DFT results

| Compound | Symmetry | System | Method | Remark | Result |
|---|---|---|---|---|---|
| orthorhombic BiN2F5 | Immm | [010], [100] shear strain component = +3.6% | HSE06+D3(BJ) | - | calculated smallest direct gap 4.852 eV; energy relative to the unstrained cell 0.418 meV/atom; shear stress 0.203 GPa |
| tetragonal FeCu2Zn4 | I4/mmm | - | PET-OMat-S (machine-learned potential) | - | lowest optical phonon at the zone centre (negative if imaginary) 64.31 cm⁻¹ |
| orthorhombic HfZr2Rh6Ga3 | Immm | under an applied pressure of 5 GPa | SevenNet-0 (machine-learned potential) | - | lowest optical phonon at the zone centre (negative if imaginary) 63.16 cm⁻¹ |
| Zn3PtSn8 | Pm-3m | - | HISS | - | volume 24.2 Å³ per atom |
| monoclinic MgBe2SeS2 | Cc | -2.4% uniaxial deformation along [001] | PBE0-1/3+SOC | - | calculated band gap 4.77 eV |
| Cu2ZnSnSeS3 | Cm | - | DFT (r2SCAN) | - | energy of formation -0.55 eV per atom |
| tetragonal InGaAl2Sb4 | P-4m2 | under an applied pressure of 1 GPa | hybrid DFT (HSE06) | - | calculated smallest direct gap 1.291 eV |
| tetragonal NbAg4 | I4/m | (001) in-plane biaxial strain of -3% | DFT (r2SCAN) | - | lowest optical phonon at the zone centre (negative if imaginary) 116.8 cm⁻¹ |
| tetragonal Co2HfSi2 | I4/mmm | (100) in-plane biaxial strain of -0.75% | DFT-PBEsol | - | lowest optical phonon at the zone centre (negative if imaginary) 144.5 cm⁻¹ |
| orthorhombic CoNi2CuAl4 | Pmmm | - | SOGGA | - | volume 11.8 Å³ per atom |
| orthorhombic Cu2SnS3 | Imm2 | under an applied pressure of 3 GPa | BEEF-vdW | - | density of states within about 0.2 eV of the Fermi level 0.063 states/eV per atom |
| Ca5B3O9F | Cm | +0.75% uniaxial strain along [010] | hybrid DFT (HSE06) | - | calculated smallest direct gap 6.045 eV |
| rhombohedral MgGeN2 | R-3m | (10-10) in-plane biaxial strain of +3% | DFT (r2SCAN) | - | volume 9.9 Å³ per atom |
| Ga2O3 | Pbcn | -0.5% biaxial strain in the (010) plane | DFT-PBEsol | - | lowest optical phonon at the zone centre (negative if imaginary) 135.2 cm⁻¹ |
| Rb2InBiCl6 | R3 | - | CAM-B3LYP | - | calculated band gap 5.84 eV |
| trigonal AlB5N6 | P3m1 | (0001) in-plane biaxial strain of +2.25% | HSE06+BSE | - | binding energy of the lowest direct exciton 0.743 eV; energy of the lowest bright exciton 5.923 eV; refractive index at 589 nm with excitons 2.154 |
| triclinic MgGaAlSeS2Te | P1 | (001) in-plane biaxial strain of +0.8% | hybrid DFT (HSE06) | - | calculated smallest direct gap 3.002 eV; energy relative to the unstrained cell 0.460 meV/atom; mean in-plane stress, positive in tension 0.356 GPa |
| RbClF6 | R-3m | - | DFT-PBEsol | doubtful: two programs disagree under PBEsol | volume 16.2 Å³ per atom |
| monoclinic Cs2SrPb2Se4 | C2/m | biaxially strained by -1.5% in the (001) plane, cell otherwise fixed | optPBE-vdW | - | calculated band gap 1.17 eV |
| NaLiCdO2 | P3m1 | +1.5% biaxial strain in the (11-20) plane | r²SCAN+D4 | without LO-TO splitting | top optical phonon 502 cm⁻¹ |
| tetragonal Ti3GeO8 | P-4m2 | lattice parameters set to Sn3GeO8 values | HISS+SOC | - | calculated band gap 4.26 eV |
| triclinic Cd2SnPbGe2P2As2 | P1 | - | DFT-PBEsol | - | volume 23.9 Å³ per atom |
| rhombohedral LaScP2 | R-3m | - | DFT-PBEsol | without LO-TO splitting | top optical phonon 295 cm⁻¹ |
| orthorhombic LaGaAl | Amm2 | - | hybrid DFT (HSE06) | - | density of states within about 0.4 eV of the Fermi level 0.445 states/eV per atom |
| CaSnSe2 | R-3m | - | DFT-PBEsol | - | shear modulus (Hill average) 30.06 GPa; Young's modulus (Hill average) 75.96 GPa; elastic constant C11 88.40 GPa; elastic constant C12 27.62 GPa; elastic constant C13 41.22 GPa |
| trigonal PbCdSnS3 | P3m1 | - | MACE-MPA-0 (machine-learned potential) | - | energy of formation -0.48 eV per atom |
| cubic PdLiIn2 | Fm-3m | - | hybrid DFT (HSE06) | - | volume 17.5 Å³ per atom |
| orthorhombic Mn3Co | Pmmm | - | DFT-PBEsol | doubtful | energy of formation -0.01 eV per atom |
| tetragonal MgZnGe2As4 | I-4 | - | MACE-MPA-0 (machine-learned potential) | - | bulk modulus 58 GPa |
| cubic LaCu4Pd | F-43m | - | DFT (r2SCAN) | - | resistivity at 300 K 32.5 μΩ cm |
| cubic Mg6ZrO8 | Fm-3m | - | PET-OMAD-S+D3(BJ) (machine-learned potential) | - | lowest optical phonon at the zone centre (negative if imaginary) 168.3 cm⁻¹; mean lattice thermal conductivity at 300 K 11.75 W/(m K); mean lattice thermal conductivity at 300 K with a single isotope of each element 12.01 W/(m K) |
| rhombohedral Li4AgI5 | R3m | - | vdW-DF-C09 | without LO-TO splitting | top optical phonon 344 cm⁻¹ |